Calculated properties

formula, symmetry, case, method, surface energy [J/m2]
SnGe2SeTe2 (11-20), #156, film thickness 4.2 Å, GGA-PBEsol, 0.29
Co2NiSi6 (10-10), #164, film thickness 6.6 Å, GGA-PBE, 1.81